{"formula": "Ta₅As₂P₃", "sg": "P6̄m2, hexagonal", "xc": "r²SCAN", "heat of formation [eV atom⁻¹]": -0.9}
{"formula": "MoNi₂Zn", "sg": "P4/mmm, tetragonal", "xc": "PET-OMat-S (machine-learned potential)", "heat of formation [eV atom⁻¹]": -0.1}
{"formula": "Ga₅AlN₂Sb₄", "sg": "P3m1, trigonal", "xc": "GGA-PBEsol", "heat of formation [eV atom⁻¹]": 0.2}
{"formula": "MoAgPt", "sg": "I4mm", "xc": "HSE", "remark": "doubtful: it includes the strain energy of another functional's geometry", "heat of formation [eV atom⁻¹]": 0.1}
{"formula": "RuCu", "sg": "I4₁/amd, tetragonal", "xc": "r²SCAN+SOC", "heat of formation [eV atom⁻¹]": 0.2}
{"formula": "La₂AgF₈", "sg": "C2/m, monoclinic", "xc": "mBEEF", "remark": "doubtful: it includes the strain energy of another functional's geometry", "heat of formation [eV atom⁻¹]": -3.5}
{"formula": "SrMgCu₂Hg₂", "sg": "P3̄m1, trigonal", "xc": "r²SCAN", "heat of formation [eV atom⁻¹]": -0.2}
{"formula": "BaTaNbO₆", "sg": "Cm, monoclinic", "xc": "GGA-PBEsol", "heat of formation [eV atom⁻¹]": -3.0}
{"formula": "BaSrC₂O₆", "sg": "P2₁/m, monoclinic", "xc": "MACE-MPA-0+D3(BJ) (machine-learned potential)", "heat of formation [eV atom⁻¹]": -2.5}
{"formula": "SbAlO₃", "sg": "R3m, rhombohedral", "xc": "RPA@r²SCAN", "heat of formation [eV atom⁻¹]": -2.3}
{"formula": "PtPd₂Al", "sg": "Fmmm, orthorhombic", "xc": "r²SCAN", "heat of formation [eV atom⁻¹]": -0.7}
{"formula": "CsRbMg₂Bi₂", "sg": "P4mm, tetragonal", "xc": "optB88-vdW", "remark": "doubtful: it includes the strain energy of another functional's geometry", "heat of formation [eV atom⁻¹]": -0.6}
{"formula": "YClI₂", "sg": "C2/m, monoclinic", "xc": "mBEEF", "remark": "doubtful: it includes the strain energy of another functional's geometry", "heat of formation [eV atom⁻¹]": -2.0}
{"formula": "Y₂ZrC₂N", "sg": "C2/m, monoclinic", "xc": "PET-OMat-S (machine-learned potential)", "heat of formation [eV atom⁻¹]": -0.8}
{"formula": "KPt₂P₂", "sg": "I4/mmm, tetragonal", "xc": "rVV10", "heat of formation [eV atom⁻¹]": -0.4}
{"formula": "InGaTe2", "sg": "P3m1", "xc": "HSE06+D3(BJ)", "heat of formation [eV atom⁻¹]": -0.4}
{"formula": "Ag₄Si", "sg": "Im3̄m, cubic", "xc": "r²SCAN", "heat of formation [eV atom⁻¹]": 0.2}
{"formula": "CdSbO2F", "sg": "P21/m", "xc": "LDA", "remark": "doubtful: it includes the strain energy of another functional's geometry", "heat of formation [eV atom⁻¹]": -1.8}
{"formula": "A15 Mo₃Ge", "xc": "HSE", "heat of formation [eV atom⁻¹]": -0.2, "expt.": "formation enthalpy -21 kJ/mol"}
{"formula": "Ag₂GeCdCl₆", "sg": "R3, rhombohedral", "xc": "HSE", "heat of formation [eV atom⁻¹]": -0.8}
{"formula": "MoV₅", "sg": "Cmmm, orthorhombic", "xc": "HSE", "heat of formation [eV atom⁻¹]": -0.1}
{"formula": "Au₂HfCl₂Br₄", "sg": "C2/m, monoclinic", "xc": "r²SCAN", "heat of formation [eV atom⁻¹]": -1.1}
{"formula": "Nb3VPt6Zn2", "sg": "I4mm", "xc": "GGA-PBEsol", "heat of formation [eV atom⁻¹]": -0.6}
{"formula": "LaRhGa", "sg": "Amm2", "xc": "r²SCAN+SOC", "heat of formation [eV atom⁻¹]": -0.8}
{"formula": "InB₃N₄", "sg": "P4̄m2, tetragonal", "xc": "RPA@r²SCAN", "heat of formation [eV atom⁻¹]": -0.5}
{"formula": "SrCaS6", "sg": "P-4", "xc": "AM05", "heat of formation [eV atom⁻¹]": -1.1}
{"formula": "Ta₃NbAs₄", "sg": "C2, monoclinic", "xc": "r²SCAN", "heat of formation [eV atom⁻¹]": -0.7}
{"formula": "SrSn3Te3Se", "sg": "Amm2", "xc": "PET-OMAD-S (machine-learned potential)", "heat of formation [eV atom⁻¹]": -0.7}
{"formula": "Pd2AgAl", "sg": "P4/mmm", "xc": "r²SCAN", "heat of formation [eV atom⁻¹]": -0.6}
{"formula": "LaPt₅Al₂", "sg": "I4/mmm, tetragonal", "xc": "r²SCAN", "heat of formation [eV atom⁻¹]": -1.1}
{"formula": "LuScCF₂", "sg": "C2/m, monoclinic", "xc": "rVV10", "heat of formation [eV atom⁻¹]": -2.5}
{"formula": "SnHfSi₂O₇", "sg": "C2, monoclinic", "xc": "MS-PBEl", "heat of formation [eV atom⁻¹]": -2.6}